DFT results

Calculations on bcc tantalum with r²SCAN+rVV10 yield a bulk modulus of 207 GPa. As measured, it has a bulk modulus of 200 GPa (300 K).
Calculations on Ni3RuN [C2/m] with PBE yield a mean distance from the Ni site to its first shell of neighbours of 1.885 Å.
With PW91, we obtain for PtSn3S7Se [R3m] (-0.5% [0001] uniaxial strain) a calculated smallest direct gap of 0.763 eV.
Calculations on ordered In0.5Al1.5O3 [R3] (biaxially strained by +2.4% in the (0001) plane, cell otherwise fixed) with PBEsol yield a calculated band gap of 3.23 eV.